Formula	Case	Theory	Remark	E(TS) − E(neutral DB) − E(H2, gas) − E(hole at In0.5Ga0.5As VBM) [eV]
AsGaIn≡As• centre near the interface of Al2O3 on As-terminated In0.5Ga0.5As(001)	1.4 Å into the In0.5Ga0.5As from interface 2, the lower As-terminated (001) face of In0.5Ga0.5As against Al2O3, total charge +1, reaction: As-H + H on an anion → bare As + H2	HSE06	one path at one site in one model; the bonds that change differ from those named; more than one step, with one saddle converged; not checked against measurements	0.85